With r²SCAN ΔSCF on r²SCAN+rVV10 geometries, we obtain for a surface Zn atom (bonded to 4 O; 1.2 Å below the adsorbate-free surface's top heavy atom; one of 4 alike) beside reacted SiH2Cl2 (split into ClH2Si (on O) and Cl (on Zn)) on hydroxylated (0001) slab of wurtzite ZnO (bridging OH: 5.6 nm⁻²) (adsorption density 0.92 nm⁻²) (remark: its lab check passed, but had no case like this; the slab has an unscreened polarization field; the slab's own field lowers the top's lines by roughly 0.2 eV against the substrate's; other products may be lower) a ΔBE(Zn 2p3/2) vs. the substrate peak of 0.31 eV and an initial-state component of the Zn 2p3/2 binding energy shift with respect to the substrate line of 0.11 eV.